DFT results

1. Ba2AuSb, (110) film, about 12 Å thick (on the ordered crystal's own axes), with P for the outermost Sb: r²SCAN conduction band minimum below the vacuum level 2.2 eV
2. PbI2 (P3m1), sheet, 4 layers: HSE12 conduction band minimum below the vacuum level 3.6 eV
3. CdHgZnS3(100) surface (P21), 12.0 Å film: HISS conduction band minimum below the vacuum level 4.0 eV
4. hexagonal LaH3O3 (P63/m), (0001) surface, 9.5 Å film: r2SCAN+D3(BJ)+SOC conduction band minimum below the vacuum level 1.1 eV